With rev-vdW-DF2//r²SCAN+rVV10, we obtain for the reaction F(g) → F(surface) on clean Mo(100) surface after uptake of 15.2 F atoms/nm² (in-plane supercell area: 0.79 nm2) (remark: r2SCAN+rVV10 missed its lab check; r2SCAN+rVV10's magnetism here may be an artefact) an average reaction energy from zero to this coverage of -5.14 eV.

With rev-vdW-DF2//r²SCAN+rVV10, we obtain for the reaction 1/2 H2(g) → H(surface) on H-adsorbed Si(111) (θ = 10.4 H/nm², clean starting surface: 2×2 with adatoms and rest atoms) (in-plane supercell area: 1.53 nm2) (remark: r2SCAN+rVV10 missed its lab check on metals; a rebuilt layer, which a real surface needn't reach) an average reaction energy from zero to this coverage of -0.70 eV and an interval-averaged reaction energy (coverage from 7.8/nm² to the current coverage) of -0.34 eV.

Calculations on the reaction OH(surface) + 1/2 Br2(g) → Br(surface) + 1/2 O2(g) + 1/2 H2(g) on hydroxylated m-HfO2(001) [7.6 bridging OH nm⁻², 5.7 OH nm⁻² → Br] (in-plane supercell area: 1.05 nm2) with RPBE//r²SCAN+rVV10 (remark: not checked against measurements) yield an average reaction energy from zero to this coverage of 2.01 eV.

Calculations on the reaction O(surface) + Cl2(g) → 2 Cl(surface) + 1/2 O2(g) on SnO2(110) (rutile, initially clean) following 1:2 O-to-Cl exchange of 1.6 O/nm² (in-plane supercell area: 1.29 nm2) with r²SCAN+rVV10 (remark: not checked against measurements; sensitive to the slab's thickness) yield an average reaction energy from zero to this coverage of -1.79 eV.

With HSE06//r²SCAN+rVV10, we obtain for the reaction OH(surface) + 1/2 Cl2(g) → Cl(surface) + 1/2 O2(g) + 1/2 H2(g) on OH-covered am-SiO2 in a rearranged geometry, with 2.8 × 10¹⁴ OH/cm² replaced by Cl (in-plane supercell area: 1.45 nm2) (remark: not checked against measurements; a rebuilt layer, which a real surface needn't reach; one patch of a glass that a learned potential made) an average reaction energy from zero to this coverage of 1.84 eV.

Calculations on the reaction HF(g) → F(surface) + 1/2 H2(g) on initially bare Si0.5Ge0.5(100), with buckled dimers (p(2×2)), after adsorbing 4.9 F per nm² (in-plane supercell area: 1.23 nm2) with HSE06//r²SCAN+rVV10 (remark: r2SCAN+rVV10 missed its lab check on metals; a rebuilt layer, which a real surface needn't reach; one random arrangement of the alloy) yield an average reaction energy from zero to this coverage of -1.46 eV.

With RPBE//r²SCAN+rVV10, we obtain for the reaction 1/2 O2(g) → O(surface) on clean Cu(100) surface after uptake of 1.0 O atoms/nm² (in-plane supercell area: 1.01 nm2) (remark: r2SCAN+rVV10 missed its lab check) an average reaction energy from zero to this coverage of -1.51 eV.

Calculations on the reaction H(g) → H(surface) on initially bare bixbyite In2O3(111), after adsorbing 6.8 H per nm² (1.78 nm² cell) with r²SCAN+rVV10 (remark: not checked against measurements; a rebuilt layer, which a real surface needn't reach; electrons probably enter the slab's conduction band, so it's sensitive to the cell and method) yield an average reaction energy from zero to this coverage of -2.62 eV.

Calculations on the reaction HCl(g) → Cl(surface) + 1/2 H2(g) on clean Pt(110) surface after uptake of 6.9 Cl atoms/nm² (in-plane supercell area: 0.87 nm2) with r²SCAN+rVV10 (remark: this method missed its lab check; its electronic state is in doubt; r2SCAN+rVV10's magnetism here may be an artefact) yield an average reaction energy from zero to this coverage of -0.97 eV.

With HSE06//r²SCAN+rVV10, we obtain for the reaction OH(surface) + HF(g) → F(surface) + H2O(g) on hydroxylated wurtzite ZnO(0001) with 5.6 bridging OH per nm², after replacing 5.5 OH per nm² by F (in-plane supercell area: 1.08 nm2) (remark: not checked against measurements; the polar slab has an unscreened field) an average reaction energy from zero to this coverage of -0.40 eV and an interval-averaged reaction energy (coverage from 3.7/nm² to the current coverage) of -0.29 eV.

With rev-vdW-DF2//r²SCAN+rVV10, we obtain for the reaction N(surface) + 3 HCl(g) → 3 Cl(surface) + NH3(g) on rearranged, initially bare β-Si3N4(0001) with 1.3 N/nm² each replaced by 3 Cl (in-plane supercell area: 1.50 nm2) (remark: not checked against measurements; a rebuilt layer, which a real surface needn't reach; its edge-sharing tetrahedra may be unusually reactive) an average reaction energy from zero to this coverage of -6.76 eV and an interval-averaged reaction energy (coverage from 0.7/nm² to the current coverage) of -7.61 eV.

Calculations on the reaction HBr(g) → HBr(surface, split or whole) on HBr-adsorbed rutile TiO2(110) (surface density 0.9 HBr nm⁻², no preadsorbed species) (in-plane supercell area: 1.15 nm2) with r²SCAN+rVV10 (remark: not checked against measurements; sensitive to the slab's thickness) yield an average reaction energy from zero to this coverage of -1.60 eV.

Calculations on the reaction I(g) → I(surface) on initially bare Al(110), after adsorbing 2.2 I per nm² (0.90 nm² cell) with rev-vdW-DF2//r²SCAN+rVV10 (remark: r2SCAN+rVV10 missed its lab check) yield an average reaction energy from zero to this coverage of -2.73 eV.

Calculations on the reaction O(g) → O(surface) on clean Ru(10-10) surface after uptake of 26.2 O atoms/nm² (in-plane supercell area: 0.92 nm2) with r²SCAN+rVV10 (remark: this method missed its lab check; a rebuilt layer, which a real surface needn't reach; r2SCAN+rVV10's magnetism here may be an artefact) yield an average reaction energy from zero to this coverage of -4.71 eV.

With r²SCAN+rVV10, we obtain for the reaction HF(g) → HF(surface, split or whole) on rearranged form of amorphous Al2O3 with F, after adsorbing 3.6 HF per nm² (1.11 nm² cell) (remark: not checked against measurements; a rebuilt layer, which a real surface needn't reach; one patch of a glass that a learned potential made) an average reaction energy from zero to this coverage of -1.48 eV and an interval-averaged reaction energy (coverage from 1.8/nm² to the current coverage) of -1.34 eV.

With rev-vdW-DF2//r²SCAN+rVV10, we obtain for the reaction HF(g) → HF(surface, split or whole) on initially bare GaN(10-10), after adsorbing 1.0 HF per nm² (0.99 nm² cell) (remark: not checked against measurements) an average reaction energy from zero to this coverage of -2.53 eV.

With RPBE//r²SCAN+rVV10, we obtain for the reaction HCl(g) → Cl(surface) + 1/2 H2(g) on AlN(10-10) slab, initially bare, with Cl surface coverage of 4.3 atoms per square nanometre (in-plane supercell area: 0.93 nm2) (remark: not checked against measurements; a rebuilt layer, which a real surface needn't reach) an average reaction energy from zero to this coverage of -0.71 eV.

Calculations on the reaction 1/2 S2(g) → S(surface) on initially bare Ni(100), after adsorbing 12.5 S per nm² (0.96 nm² cell) with rev-vdW-DF2//r²SCAN+rVV10 (remark: r2SCAN+rVV10 missed its lab check; a rebuilt layer, which a real surface needn't reach; its electronic state is in doubt; this coverage is unstable against its neighbours, or a lower structure was missed) yield an average reaction energy from zero to this coverage of -2.43 eV and an interval-averaged reaction energy (coverage from 8.3/nm² to the current coverage) of -1.01 eV.

With HSE06//r²SCAN+rVV10, we obtain for the reaction HF(g) → F(surface) + 1/2 H2(g) on clean p(2×2)-reconstructed Ge(100) surface with asymmetric (buckled) dimers after uptake of 15.6 F atoms/nm² (in-plane supercell area: 1.28 nm2) (remark: r2SCAN+rVV10 missed its lab check on metals; a rebuilt layer, which a real surface needn't reach) an average reaction energy from zero to this coverage of -0.45 eV.

Calculations on the reaction 1/2 Cl2(g) → Cl(surface) on rearranged form of bare C54-TiSi2(001), after adsorbing 11.5 Cl per nm² (in-plane supercell area: 1.57 nm2) with RPBE//r²SCAN+rVV10 (remark: not checked against measurements; a rebuilt layer, which a real surface needn't reach) yield an average reaction energy from zero to this coverage of -1.72 eV and an interval-averaged reaction energy (coverage from 7.7/nm² to the current coverage) of -1.38 eV.

Calculations on the reaction HCl(g) → Cl(surface) + 1/2 H2(g) on clean Ag(100) surface after uptake of 12.0 Cl atoms/nm² (in-plane supercell area: 1.33 nm2) with RPBE//r²SCAN+rVV10 (remark: r2SCAN+rVV10 missed its lab check; a rebuilt layer, which a real surface needn't reach) yield an average reaction energy from zero to this coverage of -0.08 eV.

Calculations on the reaction HF(g) → HF(surface, split or whole) on fluorinated monoclinic ZrO2(001) with a bridging F density of 7.5 nm⁻², after HF adsorption at 0.9 nm⁻² (in-plane supercell area: 1.07 nm2) with HSE06//r²SCAN+rVV10 (remark: not checked against measurements) yield an average reaction energy from zero to this coverage of -1.27 eV.

Calculations on the reaction 1/2 F2(g) → F(surface) on InP(110) slab, initially bare, with F surface coverage of 1.4 atoms per square nanometre (in-plane supercell area: 1.47 nm2) with HSE06//r²SCAN+rVV10 (remark: r2SCAN+rVV10 missed its lab check on metals) yield an average reaction energy from zero to this coverage of -3.01 eV.

With r²SCAN+rVV10, we obtain for the reaction 1/2 F2(g) → F(surface) on MoS2 monolayer with an F adatom density of 11.5 nm⁻² (in-plane supercell area: 1.40 nm2) (remark: not checked against measurements; a rebuilt layer, which a real surface needn't reach; its electronic state is in doubt) an average reaction energy from zero to this coverage of -2.03 eV and an interval-averaged reaction energy (coverage from 5.7/nm² to the current coverage) of -2.15 eV.